compound; case; functional; remark; BDE(0 K) [eV]
gas-phase dissociation SnMe(SiH3) → Sn(SiH3) + CH3; -; CCSD(T)//ωB97X-D3(BJ); not checked against measurements; 2.28
gas-phase dissociation Co(allyl)(CO)3 → Co(allyl)(CO)2 + CO; -; B2GP-PLYP-D3(BJ)//ωB97X-D3(BJ); not checked against measurements; 1.61
the gas-phase dissociation GeHF2Cl → GeHFCl + F; -; ωB97M-V//ωB97X-D3(BJ); not checked against measurements; 5.34
gas-phase dissociation WO2Me → WO2 + CH3; -; r2SCAN-D4//ωB97X-D3(BJ); not checked against measurements; 3.34
ZnCl + H channel of gas-phase ZnHCl dissociation; -; PBE0-D3(BJ)//ωB97X-D3(BJ); not checked against measurements; 3.24
the gas-phase dissociation TaCl4(StBu) → TaCl4 + StBu; -; ωB97M-V//ωB97X-D3(BJ); not checked against measurements; 2.59
the gas-phase dissociation NbF4Cl → NbF3Cl + F; -; ωB97M-V//ωB97X-D3(BJ); not checked against measurements; 5.03
WBr3 + O channel of gas-phase WOBr3 dissociation; -; B2GP-PLYP-D3(BJ)//ωB97X-D3(BJ); not checked against measurements; 7.36
gas-phase dissociation TiCl2(OtBu) → TiCl(OtBu) + Cl; -; ωB97M-V//ωB97X-D3(BJ); not checked against measurements; 4.72
cleavage of the CuCl–PH3 bond in gas-phase CuCl(PH3); -; CCSD(T)//ωB97X-D3(BJ); not checked against measurements; 1.85
MoHF + H channel of gas-phase MoH2F dissociation; -; CCSD(T)//ωB97X-D3(BJ); not checked against measurements; 2.56
gas-phase dissociation AcOEt → OAc + C2H5; parent molecule: ethyl acetate; ωB97M-V//ωB97X-D3(BJ); not checked against measurements; 3.83
homolytic cleavage of the Au–O bond in gaseous AuO; -; r2SCAN-D4//ωB97X-D3(BJ); "not checked against measurements; includes a large, rough spin-orbit shift"; 2.66
the gas-phase dissociation WHF3 → WF3 + H; -; r2SCAN-D4//ωB97X-D3(BJ); "not checked against measurements; a ground state's spin is unsure"; 2.86
HCHO + F channel of gas-phase CH2FO dissociation; parent molecule: fluoromethoxy radical; PBE0-D3(BJ)//ωB97X-D3(BJ); not checked against measurements; 2.05
gas-phase dissociation TaCl(NMe2) → Ta(NMe2) + Cl; -; ωB97M-V//ωB97X-D3(BJ); "not checked against measurements; a ground state's spin is unsure; spin-contaminated"; 5.06
homolytic cleavage of the Te–S bond in gaseous TeS; -; PBE0-D3(BJ)//ωB97X-D3(BJ); not checked against measurements; 3.41
gas-phase dissociation Si(vinyl)2 → Si(vinyl) + C2H3; -; CCSD(T)//ωB97X-D3(BJ); not checked against measurements; 3.63
gas-phase dissociation Ir(MeCp)(C2H4)2 → Ir(C2H4)2 + MeCp; -; PBE0-D3(BJ)//ωB97X-D3(BJ); not checked against measurements; 3.73
SnF3(AsH3) + F channel of gas-phase SnF4(AsH3) dissociation; -; B2GP-PLYP-D3(BJ)//ωB97X-D3(BJ); not checked against measurements; 4.62
the gas-phase dissociation HSCH2CH2SH → HSCH2CH2S + H; parent molecule: 1,2-ethanedithiol; PBE0-D3(BJ)//ωB97X-D3(BJ); not checked against measurements; 3.56
gas-phase dissociation c-Si5H10 → H9Si5 (SMILES [SiH]1[SiH2][SiH2][SiH2][SiH2]1) + H; parent molecule: cyclopentasilane; B2GP-PLYP-D3(BJ)//ωB97X-D3(BJ); not checked against measurements; 3.54
the gas-phase dissociation GaOI → GaO + I; -; B2GP-PLYP-D3(BJ)//ωB97X-D3(BJ); not checked against measurements; 2.83
gas-phase dissociation Mo(NtBu)2(OH) → Mo(NtBu)2 + OH; -; r2SCAN-D4//ωB97X-D3(BJ); "not checked against measurements; a ground state's spin is unsure"; 4.78
gas-phase dissociation GaMe3(AsH3) → GaMe3 + AsH3; -; B2GP-PLYP-D3(BJ)//ωB97X-D3(BJ); not checked against measurements; 0.30
Mo(O)HCl + O channel of gas-phase MoO2HCl dissociation; -; r2SCAN-D4//ωB97X-D3(BJ); not checked against measurements; 6.56
gas-phase dissociation CoCp(OH2) → Co(OH2) + Cp; -; B2GP-PLYP-D3(BJ)//ωB97X-D3(BJ); not checked against measurements; 3.61
gas-phase dissociation Rh(acac)(CO) → Rh(acac) + CO; acac: acetylacetonato; r2SCAN-D4//ωB97X-D3(BJ); "not checked against measurements; a ground state's spin is unsure"; 2.70
Ta(OH) + Cl channel of gas-phase TaCl(OH) dissociation; -; CCSD(T)//ωB97X-D3(BJ); "not checked against measurements; a ground state's spin is unsure; spin-contaminated"; 5.05
SiHI + Cl channel of gas-phase SiHClI dissociation; -; B2GP-PLYP-D3(BJ)//ωB97X-D3(BJ); not checked against measurements; 3.33
gas-phase dissociation SiMe3(NHtBu) → SiMe2(NHtBu) + CH3; -; ωB97M-V//ωB97X-D3(BJ); not checked against measurements; 3.97
cleavage of the W(CO)(NH3)–CO bond in gas-phase W(CO)2(NH3); -; r2SCAN-D4//ωB97X-D3(BJ); not checked against measurements; 2.86